We ran HSE06 at r²SCAN's lattice on S_Si–Sb_Si in c-Si (charge 0, C3v symmetry, atom: the defect's S, with 3 Si as neighbours) and found that its highest vibrational frequency from a single-atom partial Hessian (all other atoms frozen, 64-site supercell) is 271 cm-1.
When C_Si–Hᵢ in β-Si₃N₄ (charge +1, C1 symmetry, atom: the defect's C, with 3 N as neighbours) is calculated with DFT-r2SCAN, the Einstein frequency along the stiffest axis (all other atoms fixed) is 1098 cm-1, the middle principal Einstein frequency of the atom with the rest of the lattice held fixed is 1016 cm-1 and the lowest principal Einstein frequency of the atom with the rest of the lattice held fixed is 665 cm-1.
We ran PBEsol at r²SCAN's lattice on F on C's site in 4H-SiC (P63mc) (4H polytype, charge +1, Cs symmetry, atom: the defect's F, with 2 Si as neighbours) and found that its Einstein frequency along the stiffest axis (all other atoms fixed) is 354 cm-1.
When Zr_Hf–Nᵢ in monoclinic HfO₂ (P2₁/c, monoclinic) (charge +2, C1 symmetry, atom: the defect's N, with 2 O, 1 Zr and 3 Hf as neighbours) is calculated with DFT-r2SCAN, the Einstein frequency along the stiffest axis (all other atoms fixed) is 905 cm-1, the middle principal Einstein frequency of the atom with the rest of the lattice held fixed is 752 cm-1 and the lowest principal Einstein frequency of the atom with the rest of the lattice held fixed is 295 cm-1.
We ran DFT-r2SCAN on interstitial O next to interstitial O in alpha-quartz SiO2 (P3221) (charge 0, C1 symmetry, atom: one of the defect's two O, with 1 O as neighbours) and found that its Einstein frequency along the stiffest axis (all other atoms fixed) is 1152 cm-1, its middle principal Einstein frequency of the atom with the rest of the lattice held fixed is 349 cm-1 and its lowest principal Einstein frequency of the atom with the rest of the lattice held fixed is 127 cm-1.
When O_N–Zr_Al in wurtzite AlN (P6₃mc, hexagonal) (charge 0, Cs symmetry, atom: the defect's O, with 3 Al and 1 Zr as neighbours) is calculated with PBEsol at r²SCAN's lattice (remark: the ground state's spin is unsure), the Einstein frequency along the stiffest axis (all other atoms fixed) is 587 cm-1.
When C on O's site next to a vacancy of O in β-Ga2O3 (C2/m) (charge +2, at a 3-fold site of O and a 4-fold site of O, C1 symmetry, atom: the defect's C, with 1 O and 3 Ga as neighbours) is calculated with DFT-r2SCAN (remark: the structure may be metastable in r2SCAN), the Einstein frequency along the stiffest axis (all other atoms fixed) is 790 cm-1, the middle principal Einstein frequency of the atom with the rest of the lattice held fixed is 674 cm-1 and the lowest principal Einstein frequency of the atom with the rest of the lattice held fixed is 584 cm-1.
When C_N–C_N in sinoite (Si₂N₂O) (charge 0, C1 symmetry, atom: one of the defect's two C, with 3 Si as neighbours) is calculated with PBEsol at r²SCAN's lattice, the Einstein frequency along the stiffest axis (all other atoms fixed) is 899 cm-1.